Calculated properties

PBEsol+DMFT run on Sc2FeAl4Ge2 [I4/mmm] finished: max. long-lived d moment (PM state) = 0.197 Bohr magnetons, max. instantaneous d moment = 1.599 Bohr magnetons, mass enhancement m*/m = 1.105
PBEsol+DMFT run on NiBi2O6 [Pnnm] finished: max. long-lived d moment (PM state) = 0.244 Bohr magnetons, max. instantaneous d moment = 1.248 Bohr magnetons